## Al5C3N [P6_3/mmc, No. 194]
DFT (r2SCAN) results
heat of formation: -0.49 eV per atom

## SrScRh3Sn2 [P4/nmm, No. 129]
r2SCAN+rVV10 results
heat of formation: -0.86 eV per atom